Simulation summary

KNbS2(0001) (P63/mmc, #194), outermost layer half a layer of K, subsurface S, from the bulk band edges by r²SCAN => EA 1.0 eV
Al2MoO6(101) (P42/mnm, #136), outermost layer O, subsurface Al, O, O and Mo, from the bulk band edges by HSE => EA 5.4 eV
SO3(100) (P21/c, #14), outermost layer 2 O, subsurface S, from the bulk band edges by HSE => EA 3.1 eV
Ca3MgTe4(010) (Cmmm, #65), outermost layer CaMgTe2, subsurface Ca2Te2, from the bulk band edges by r2SCAN+rVV10 => EA 3.0 eV
SrAlO(BO3) (Pccn, #56), (110)-oriented surface, outermost layer O, subsurface O, from the bulk band edges by HSE => EA 2.2 eV
Na2UTe2O10(100) (C2/m, #12), outermost layer Na, subsurface O, from the bulk band edges by HSE => EA 2.5 eV
Ca3MnFe2O8 (P21), (100) surface, ending in 2 O over O, from the bulk band edges by r2SCAN+U => EA 4.2 eV
UH12C8O6 (P-1), (111) surface, ending in O (out of CO) over H, C, O, H, HCO, C (out of CO) and H, from the bulk band edges by r2SCAN+rVV10 => EA 6.0 eV
NaNdO2(001) (I41/amd, #141), outermost layer O, subsurface NaNd, from the bulk band edges by HSE (remark: 4f levels left out) => EA 0.1 eV
LaBiO4 (C2/c), (11-1) surface, ending in O over Bi, from the bulk band edges by HSE => EA 5.6 eV
tetragonal AgGaS2(102), outermost layer S, subsurface Ag2Ga2S2, from the bulk band edges by r²SCAN => EA 4.5 eV
orthorhombic antiperovskite Sr3SiO(010), outermost layer half a layer of Sr, subsurface SrSi, from the bulk band edges by r2SCAN+rVV10 => EA 1.8 eV
Na5VO5(100) (Pbcm, #57), outermost layer half a layer of Na2O2, subsurface 2 O, from the bulk band edges by HSE => EA 0.9 eV
TeSeO4 (Cc), (100) surface, ending in O over TeSeO2, from the bulk band edges by HSE => EA 3.5 eV
Pb3SnTe4 (Pm-3m), (110) surface, ending in half a plane of Pb2Te2 over PbSnTe2, from the bulk band edges by r2SCAN+rVV10 => EA 3.8 eV
BaMgF4(100) (Cmcm, #63), outermost layer BaMgF4, subsurface BaMgF4, from the bulk band edges by HSE => EA -1.1 eV
Mg2B24C(100) (P-4n2, #118), outermost layer Mg2C, subsurface 2 B, from the bulk band edges by HSE => EA 1.5 eV
Ba2EuTaO6(11-20) (R-3, #148), outermost layer half a layer of O, subsurface O, from the bulk band edges by HSE => EA 3.2 eV
Sr6ZrO8(210) (Fm-3m, #225), outermost layer O, subsurface Sr2ZrO2, from the bulk band edges by HSE => EA 0.2 eV
Bi2O(SO4)2(001) (P-1, #2), outermost layer O, subsurface O and O, from the bulk band edges by HSE => EA 3.4 eV
SrCrF4(001) (I4/mcm, #140), outermost layer half a layer of Cr, subsurface 2 F, from the bulk band edges by HSE => EA 1.8 eV
Ag2Ga2Se3S (C2), (110) surface, ending in S over Ga, from the bulk band edges by r²SCAN => EA 4.8 eV
C16H14FeN6S4(011) (P-1, #2), outermost layer S, subsurface C, H, HS, H, N, C, C2H, H, N and C4H, from the bulk band edges by r2SCAN+rVV10 => EA 3.9 eV
CaV2O4 (P21/c), (010) surface, ending in O over O and Ca, from the bulk band edges by r2SCAN+U => EA 3.1 eV
BaTm2CoO5(100) (Pnma, #62), outermost layer 2 O, subsurface Tm, from the bulk band edges by r2SCAN+U (remark: 4f levels left out) => EA 1.3 eV
Sr3Sc2O5Te(102) (P4/mmm, #123), outermost layer half a layer of Sr, subsurface O, from the bulk band edges by r²SCAN => EA 0.6 eV
MgSn2F6(010) (P21/c, #14), outermost layer F, subsurface F and SnF, from the bulk band edges by r²SCAN => EA 2.6 eV
double perovskite NiMnSc2O6(001), outermost layer half a layer of Sc2O2, subsurface O, from the bulk band edges by HSE => EA 2.3 eV
Ag2SiTe3(11-1) (Cc, #9), outermost layer Ag, subsurface Ag and Te, from the bulk band edges by r2SCAN+rVV10 => EA 4.5 eV
Ba2CoGe2O7 (P-421m), (100) surface, ending in O over Ba, from the bulk band edges by HSE => EA 2.4 eV
GdLuO3(001) (Pnma, #62), outermost layer 2 O, subsurface O, from the bulk band edges by r²SCAN => EA 1.2 eV
Cs2KRh(CN)6(010) (P21/c, #14), outermost layer N, subsurface CN and C, from the bulk band edges by HSE => EA 1.6 eV